At the r²SCAN level, trigonal MgZn4O5 (space group P3m1) shows an electronic permittivity by r2SCAN of 3.95. According to r²SCAN, orthorhombic Cu2MoO4 (space group Fddd) has an electronic permittivity by r2SCAN of 5.67. Measurements on SnS2 (P-3m1) find an electronic permittivity of 5.7 (along c, infrared reflectivity). At the r²SCAN level, cubic SnS2 (tin disulfide) (space group Fd-3m) shows an electronic permittivity by r2SCAN of 6.32. According to r²SCAN, monoclinic RhSe2Cl7 (space group P21/c) has an electronic permittivity by r2SCAN of 4.16. At the r²SCAN level, monoclinic BaGeO3 (barium germanate) (space group P21/c) shows an electronic permittivity by r2SCAN of 3.18. According to r²SCAN, orthorhombic Ba3Sr4O7 (space group Immm) has an electronic permittivity by r2SCAN of 3.70. At the r²SCAN level, melilite-type Ba2ZnGe2O7 shows an electronic permittivity by r2SCAN of 3.15. According to r²SCAN, trigonal Ca2In2S5 (space group P-3m1) has an electronic permittivity by r2SCAN of 5.06. According to r²SCAN, monoclinic Ag2CdGeTe2Se2 (space group C2) has an electronic permittivity by r2SCAN of 10.71. At the r²SCAN level, monoclinic InSbSe (space group Pm) shows an electronic permittivity by r2SCAN of 8.32. According to r²SCAN, orthorhombic Ag3Cd2F7 (space group Cmc21) has an electronic permittivity by r2SCAN of 3.09. According to r²SCAN, monoclinic Hg3O2Cl2 (space group P21/c) has an electronic permittivity by r2SCAN of 5.66.